Computed values

DFT-r2SCAN predicts that CsYO2 [#194] (remark: without LO-TO splitting) has a maximum zone-center phonon frequency (no LO-TO splitting) of 499 cm⁻¹.
DFT-r2SCAN gives Hg2O [#15] a heavier-carrier mean m* of 0.54 m0.
DFT-r2SCAN predicts that NaCl-type ThSe has a heat of formation of -1.72 eV/atom.
Boltzmann equation in r2SCAN gives InAl3(BO3)4 [#155] (temperature: 300) a r2SCAN direction-averaged lattice thermal conductivity κ_L at 300 K of 9.9 W m-1 K-1, a r2SCAN BTE phonon thermal conductivity κ_ph in the direction of poorest heat conduction at 300 K of 9.53 W m-1 K-1, a κ_ph anisotropy ratio (max/min, 300 K, r2SCAN-BTE) of 1.11, an average phonon linewidth-to-frequency ratio at 300 K from the Boltzmann transport equation with r2SCAN of 1.1 % and a fraction of the phonon thermal conductivity carried by interband tunneling at 300 K (r2SCAN BTE) of 7 %.
r2SCAN+rVV10 gives CsHTe [#129] a volume of 33.6 Å³/atom.
DFT-HSE06 gives PdSO4 [C2/c] a theoretical smallest direct band-gap energy E_g,dir of 3.16 eV.
r2SCAN+rVV10 predicts that Ba2BiSbAs [#44] has a heat of formation of -1.03 eV/atom.
r2SCAN+rVV10 with independent particles and HSE06's gap, where absorption reaches 1 per μm gives Cs2NiAs2 [#63] (remark: by direct transitions alone, 0.20 eV above the indirect gap) an E(α = 1 μm⁻¹) of 1.78 eV.
r2SCAN+rVV10 predicts that LaBiSe [#139] has a volume of 29.4 Å³/atom.
r2SCAN+rVV10 with independent particles and HSE06's gap, at 589 nm gives SrGe2S5 [#227] a birefringence Δn at 589 nm for a photon energy below the direct gap of 0.000.
at 1064 nm, r2SCAN carried to HSE06's gap by Miller's rule gives Sr2H2ICl [#99] a largest second-harmonic d coefficient for all-parallel polarisations at a fundamental wavelength of 1064 nm of 3.55 pm/V, a d_powder(1064 nm) of 1.94 pm/V, a squared phase-matched non-linear coefficient over refractive index cubed at 1064 nm of 0.00 pm²/V² and a d_eff (1064 nm, best phase-matching direction) of 0.00 pm/V.
DFT-r2SCAN predicts that NH4BF4 [#62] has a mass per unit volume of 1.99 g/cm³, an E_compound − E_competing phases of -69 meV/atom and an atomisation energy per atom of 4.27 eV/atom. Measurements on NH4BF4 (Pnma) find a density of 1.87 g/cm³ (288 K).